Calculations on Cs2Si2Te2Se3 [P213] with r2SCAN+rVV10 yield a ρ_calc of 3.86 g/cm^3, a decomposition energy ΔE_d (compound minus competing phases) of 37 meV atom⁻¹ and an atomization energy per atom of 3.51 eV per atom.
Calculations on delafossite YCuO2 [R-3m] (temperature: 300) with Boltzmann equation in PET-MAD, on a structure that the potential relaxed and DFT didn't yield a mean lattice thermal conductivity κ_L at room temperature (BTE, machine learning potential) of 21.58 W m-1 K-1, a κ_ph at room temperature along the most thermally conductive direction, from the BTE using a machine learning potential (MLP) of 25.87 W m-1 K-1, a lattice thermal conductivity along the least conductive direction at room temperature (BTE, machine-learned potential) of 19.44 W m-1 K-1, a ratio of maximum to minimum directional lattice thermal conductivity at room temperature from the Boltzmann transport equation with a machine learning interatomic potential of 1.33, an average lattice thermal conductivity without isotope scattering at room temperature from the Boltzmann transport equation with a machine-learned interatomic potential of 21.79 W m-1 K-1 and a mean relative phonon linewidth at room temperature (BTE, machine-learning potential) of 1.63 %.
With r²SCAN, we obtain for TiNi6Be2Ga3 [P4mm] a bulk modulus B of 180 GPa.
With HSE, we obtain for MnGe7O16 [Immm] a maximum local moment m_max of 2.59 μ_B, a saturation magnetic polarisation J_s of 0.00 T and an energetic preference for ferromagnetism over the lowest-lying alternative ordering of -2 meV per magnetic atom.
Calculations on a (111)-oriented K4Tl4Al6Si6O24ClF surface [P23] with r²SCAN yield a specific surface energy of 1.12 J/m2.
Calculations on Nb3GaC [Cmcm] with phonons alone in r2SCAN, at 300 K yield an electron λ_mfp (300 K, r2SCAN, any SOC correction applied) of 4.2 nm and a ρ_ph(300 K) of 49.01 μΩ·cm.
Calculations on MnCu7 [C2/m] with r²SCAN yield a formation energy from the elements of -0.01 eV per atom.
Calculations on Ag2ZnGeS4 [P-42m] with r²SCAN yield a bulk modulus B of 66 GPa.
Calculations on KBeAlAsP [Imm2] (temperature: 300) with r2SCAN+rVV10 yield a κ_L along the highest-κ direction at room temperature (r2SCAN, BTE) of 6.30 W m-1 K-1, a mean κ_lat at room temperature with no phonon–isotope scattering (r2SCAN phonon BTE) of 4.50 W m-1 K-1, a relative weight of four-phonon processes in the scattering of heat-conducting phonons at room temperature (r2SCAN Boltzmann transport) of 14.3 %, a phonon mean-free-path at a normalised accumulated thermal conductivity of 0.5 at room temperature (Peierls–Boltzmann equation, r²SCAN) of 18.0 nm, a κ_ph,a (300 K, r2SCAN BTE) of 5.48 W m-1 K-1 and a phonon thermal conductivity along b at room temperature from r²SCAN Boltzmann transport calculations of 6.30 W m-1 K-1.
With r²SCAN, we obtain for β-V2O(PO4) [I41/amd] an exothermicity of the reaction with ice of 0.36 eV per molecule and a first-step gravimetric water uptake from ice, relative to the starting solid of 3.9 %.
With r²SCAN, we obtain for CaPdO3 [Cmcm] a bulk modulus B of 161 GPa.
Calculations on a (10-10)-oriented Cr3N surface [P6322] (NM calculation) with GGA-PBEsol yield a specific surface energy of 3.12 J/m2.